Calculated properties

formula  case  method  remark  result
transition state of the gas-phase reaction Mo(MeCp)(CO)2(NO) + Si(OH)(NH2)3 → Mo(OSi(NH2)3)(CO)2(NO) + MeCpH  singlet path; second reactant: a molecular model of a silanol on nitride; surface modeled: silicon nitride; MeCpH: 1-methylcyclopentadiene  ωB97X-D3(BJ)  another of the model's groups binds in the highest saddle, which may lie too low  d(Mo–C) of the breaking bond 2.66 Å; Mo-C Mayer bond order (breaking bond) 0.67; d(H–O) of the breaking bond 1.23 Å; H-O Mayer bond order (breaking bond) 0.40; incipient Mo–O bond distance 2.19 Å; Mayer bond order (MBO) of the Mo–O bond being formed 0.41
gas-phase protolysis Mo(CH2CHCH2)Cp(CO)2 + N2H4 → Mo(NH2NH)Cp(CO)2 + CH3CHCH2  -  ωB97X-D3(BJ)  -  distance between the Mo and C atoms of the reacting bond in the first reactant 2.20 Å; MBO(Mo–C) for the reacting bond in the first reactant 1.98; Hirshfeld stockholder charge of the first reactant's molybdenum atom 0.38 e; separation between the H and N atoms of the second reactant's reacting bond 1.02 Å; Mayer's bond order for the reacting hydrogen-nitrogen bond in the second-listed reactant 0.99